Simulation summary

Formula, Symmetry, Method, Remark, Result, experiment
cubic Ag(111) grown on tetragonal CsN3(100), -, r2SCAN+rVV10, -, smallest cross-interface atomic separation 2.53 angstrom; potential step due to the interface dipole 1.48 eV, -
AlSb/GaSb heterojunction on a (001) AlSb substrate, -, HSE06 + spin-orbit coupling, -, band offset CBM(GaSb) − CBM(AlSb) -0.569 eV; band offset VBM(AlSb) − VBM(GaSb) -0.508 eV; computed band gap of AlSb 1.54 eV; computed band gap of GaSb 0.466 eV, "the interface of GaSb with AlSb: conduction band offset = 0.5 eV (in size, superlattice, photoemission), valence band offset = 0.4 eV (GaSb's edge is the higher, superlattice)"
W(110) [Im-3m] deposited on hexagonal InN(10-10), -, r2SCAN+rVV10 with HSE06 band edges, this method failed a lab check: a barrier's change between two metals on one substrate, n-SBH -0.640 eV; p-SBH 1.32 eV, -
Fm-3m Pt(111) on P-3m1 BaMg2Sb2(0001), -, r2SCAN+rVV10, this method failed a lab check: work of separation, interface separation energy 2.28 J/m^2, -
WC-type niobium nitride, -, r2SCAN with HSE06's edges, -, n-type Schottky barrier height on GaN(10−10) (r2SCAN with HSE06 band edges) 1.15 eV; r2SCAN hole SBH in contact with GaN(10−10) using band edges from HSE06 2.05 eV, -
rhombohedral LaAlO3(01-12) grown on tetragonal Na2HgO2(001), -, r2SCAN+rVV10, -, smallest cross-interface atomic separation 2.11 angstrom, -
AlGaN (Al fraction 0.375)/In0.25Al0.4375Ga0.3125N heterojunction on a (10−10) GaN substrate, -, HSE06 + spin-orbit coupling, -, band offset CBM(In0.25Al0.4375Ga0.3125N) − CBM(Al0.375Ga0.625N) -0.557 eV; computed band gap of Al0.375Ga0.625N 3.82 eV; computed band gap of In0.25Al0.4375Ga0.3125N 2.95 eV, -
Ge/In0.3125Al0.6875As0.375P0.625 heterojunction on a (110) GaAs substrate, -, HSE06 + spin-orbit coupling, this method failed a lab check: barrier for electrons, band offset CBM(In0.3125Al0.6875As0.375P0.625) − CBM(Ge) 0.0565 eV, -
Fm-3m Au(100) on I41/a BaWO4(001), -, r2SCAN+rVV10, -, smallest cross-interface atomic separation 2.58 angstrom; potential step due to the interface dipole 0.848 eV, -
rhombohedral YOF(0001)/SiO2(101) [P41212], -, r2SCAN+rVV10 with HSE06 band edges, -, band offset VBM(YOF) − VBM(SiO2) 1.08 eV; band offset CBM(YOF) − CBM(SiO2) 0.186 eV, -
cubic Cu(111) deposited on monoclinic BaO2H2(001), -, r2SCAN+rVV10 with HSE06 band edges, this method failed a lab check: a barrier's change between two metals on one substrate, n-SBH 3.11 eV; p-SBH 3.37 eV, -
"F-43m ZnSe(110) on P-4m2 Si3Ge(110) [diamond structure (100)], fit 2", -, r2SCAN+rVV10 with HSE06 band edges, -, band offset VBM(ZnSe) − VBM(Si3Ge) -0.859 eV; band offset CBM(ZnSe) − CBM(Si3Ge) 0.658 eV, -
Pca21 PtGeSe(010) on Fd-3m Si(100), -, r2SCAN+rVV10 with HSE06 band edges, -, band offset VBM(PtGeSe) − VBM(Si) -0.312 eV; band offset CBM(PtGeSe) − CBM(Si) -0.530 eV, -
cubic Mg2Ge(110)/cubic MgSe2(100), -, r2SCAN+rVV10 with HSE06 band edges, -, band offset VBM(Mg2Ge) − VBM(MgSe2) 1.91 eV; band offset CBM(Mg2Ge) − CBM(MgSe2) -0.332 eV, -
"P-3m1 CaI2(0001) on F-43m GaAs(111)B, fit 2", -, r2SCAN+rVV10, -, interface separation energy 0.179 J/m^2; smallest cross-interface atomic separation 3.04 angstrom; potential step due to the interface dipole -0.891 eV, -
SnSe2/Mo0.75W0.25S2 van der Waals heterostructure, -, r2SCAN+rVV10, -, binding energy Eb 15.1 meV/Å^2; interlayer distance 3.45 angstrom; interface dipole barrier -0.0286 eV, -
cubic KBr(100)/cubic BaSnO3(100), -, r2SCAN+rVV10 with HSE06 band edges, -, band offset VBM(KBr) − VBM(BaSnO3) -0.292 eV; band offset CBM(KBr) − CBM(BaSnO3) 2.64 eV, -
Ga2SrAs2O7, Pnma, r²SCAN, -, net magnetization 0.00 Bohr magnetons per atom, -
Ca0.5Pb0.5ZrO3/PbSnO3 heterojunction on a (001) Ba0.5Pb0.5HfO3 substrate, -, a dielectric-dependent hybrid + spin-orbit coupling, -, band offset VBM(Ca0.5Pb0.5ZrO3) − VBM(PbSnO3) 0.441 eV; computed band gap of Ca0.5Pb0.5ZrO3 4.36 eV; computed band gap of PbSnO3 2.95 eV, -
"cubic ZnS(111)A/rhombohedral YOF(01-12), coincidence cell 3", -, r2SCAN+rVV10 with HSE06 band edges, -, band offset VBM(ZnS) − VBM(YOF) 2.33 eV; band offset CBM(ZnS) − CBM(YOF) -0.924 eV, -
hexagonal Ti2InN(0001) deposited on cubic LaAlO3(110), -, r2SCAN+rVV10 with HSE06 band edges, this method failed a lab check: a barrier's change between two metals on one substrate, n-SBH 0.377 eV; p-SBH 4.49 eV, -
TiZr deposited on a-ZrO2, -, r2SCAN with HSE06 band edges, a learned potential made the glass; doubtful, p-SBH 4.20 eV, -
monolayer ZrS2 on VS2, -, r2SCAN+rVV10 with HSE06 band edges, "this method failed a lab check: a barrier's change between two contacts, against spectra", n-SBH 0.586 eV; p-SBH 1.40 eV, -
cubic Mo(111) grown on tetragonal WO3(001), -, r2SCAN+rVV10, -, smallest cross-interface atomic separation 1.95 angstrom; potential step due to the interface dipole -2.10 eV, -